Calculated properties

With DFT (PBEsol), we obtain for the (010) surface of BiAuO3 in Ama2 (13.2 Å film) a surface energy of 0.6 J/m2.

With HSE06@PBE, we obtain for cubic SrSnO3 in Pm-3m a theoretical maximum gap around the Fermi energy of 2.703 eV and a theoretical energy of the lowest unoccupied state relative to the highest occupied state of 2.703 eV. When SrSnO3 (Pnma) is measured, the band gap is 4.0 eV (approximate value).